First-principles data

[DFT (r2SCAN)] Y6Mg23Sn (Fm-3m): occupation n_4d per Y atom = 2.6, normalized first moment of the occupied Y 4d projected density of states about E_F = -1.25 eV, occupation n_5s per Sn atom = 1.4, normalized first moment of the occupied Sn 5s projected density of states about E_F = -7.31 eV, occupation n_5p per Sn atom = 3.4, normalized first moment of the occupied Sn 5p projected density of states about E_F = -1.90 eV
[r²SCAN+rVV10] UAt₄ (C2/m, No. 12): occupation n_6d per U atom = 2.4, occupied U 6d band centre relative to the VBM = -2.88 eV, occupation n_5f per U atom = 2.9, occupied U 5f band centre relative to the VBM = -0.53 eV, occupation n_6p per At atom = 5.1, occupied At 6p band centre relative to the VBM = -1.74 eV
[r²SCAN+rVV10] C₁₀H₁₈O₃ (P-1, No. 2): occupation n_2p per C atom = 2.9, occupied C 2p band centre relative to the VBM = -3.52 eV, occupation n_1s per H atom = 0.7, occupied H 1s band centre relative to the VBM = -4.48 eV, occupation n_2p per O atom = 4.7, occupied O 2p band centre relative to the VBM = -3.30 eV
[r²SCAN+rVV10] MgGeF₆·6H₂O (P2₁/c, No. 14): occupation n_1s per H atom = 0.3, occupied H 1s band centre relative to the VBM = -6.00 eV, occupation n_2p per F atom = 5.6, occupied F 2p band centre relative to the VBM = -2.77 eV
[DFT (r2SCAN)] GdMoO₄Cl (C2/m, No. 12): occupation n_2p per O atom = 4.7, occupied O 2p band centre relative to the VBM = -2.81 eV, occupation n_3p per Cl atom = 5.5, occupied Cl 3p band centre relative to the VBM = -0.97 eV
[DFT (r2SCAN)] Mg₂Ag₅Al₅ (Pmmm, No. 47): occupation n_4d per Ag atom = 9.8, normalized first moment of the occupied Ag 4d projected density of states about E_F = -5.95 eV, occupation n_3p per Al atom = 2.8, normalized first moment of the occupied Al 3p projected density of states about E_F = -3.68 eV
[r²SCAN+U] Sr₂CaCu₆(BO₃)₆ (C2, No. 5): occupation n_3d per Cu atom = 9.2, occupied Cu 3d band centre relative to the VBM = -3.40 eV, occupation n_2p per B atom = 1.0, occupied B 2p band centre relative to the VBM = -4.86 eV, occupation n_2p per O atom = 5.1, occupied O 2p band centre relative to the VBM = -3.41 eV
[DFT (r2SCAN)] La3CuAu2In3 (P-62m): occupation n_5d per La atom = 2.2, normalized first moment of the occupied La 5d projected density of states about E_F = -2.42 eV, occupation n_4f per La atom = 0.2, normalized first moment of the occupied La 4f projected density of states about E_F = -1.87 eV, occupation n_3d per Cu atom = 9.7, normalized first moment of the occupied Cu 3d projected density of states about E_F = -3.15 eV
[r²SCAN+rVV10] La₃PN (P2₁/m, No. 11): occupation n_2p per N atom = 3.8, normalized first moment of the occupied N 2p projected density of states about E_F = -2.82 eV
[r²SCAN+rVV10] Sn₃Br₅Cl (Cmmm, No. 65): occupation n_5s per Sn atom = 1.9, occupied Sn 5s band centre relative to the VBM = -5.53 eV, occupation n_5p per Sn atom = 1.4, occupation n_4p per Br atom = 5.4, occupied Br 4p band centre relative to the VBM = -2.86 eV, occupation n_3p per Cl atom = 5.4
[DFT (r2SCAN)] Bi4Nb2O11 (P-1): occupation n_2p per O atom = 4.9, occupied O 2p band centre relative to the VBM = -2.64 eV
[DFT (r2SCAN)] Rh₄Si₃As (Pm, No. 6): occupation n_4d per Rh atom = 8.3, normalized first moment of the occupied Rh 4d projected density of states about E_F = -3.14 eV, occupation n_3p per Si atom = 2.6, normalized first moment of the occupied Si 3p projected density of states about E_F = -4.08 eV, occupation n_4s per As atom = 1.6, normalized first moment of the occupied As 4s projected density of states about E_F = -12.15 eV